DFT results

1. InGa6P7 (Imm2), neutral P vacancy (site 3 of 4), 28-atom cell, from the pure elements: r2SCAN+D3(BJ)-ATM defect formation energy 3.2 eV
2. Ba4Se3Te (I4/mmm): GGA-PBEsol (remark: doubtful) m_e* 0.37 mₑ
3. alpha-lithium iridate (C2/m): r²SCAN ΔE_f -1.6 eV atom⁻¹
4. Sr3Ag8In3 (C2/m), Zn substituting for In (next to 6 Ag and 2 In), 1 in 6: r²SCAN average DOS within approximately ±0.4 eV of the Fermi level 0.417 states/eV per atom
5. Fr2Zn2Te3 (C2/m), (010)-oriented surface, 4.5 Å thin film: PET-MAD-S 1.6 (machine-learned potential) (remark: doubtful: the cells may differ in a second way, such as a distortion that only some of them made, so their differences needn't come from the stated change) surface energy σ 0.2 J/m²
6. Rb2CuF5 (P4/mmm), neutral Cu vacancy, 32-atom cell: r²SCAN (remark: doubtful: the moment doesn't fit the electron count, so bands are partly filled on this k-mesh) theoretical widest band gap in the vicinity of the Fermi level 0.394 eV, theoretical energy gap between occupied and unoccupied states 0.000 eV
7. SrCaF2 (R-3m): HSE (remark: doubtful: it includes the strain energy of another functional's geometry) ΔE_f -3.0 eV atom⁻¹
8. Ba5Sr4Mg (P4/mmm), (110)-oriented surface, 9.2 Å thin film: HISS (remark: doubtful: it includes the strain energy of another functional's geometry) surface energy σ 0.3 J/m²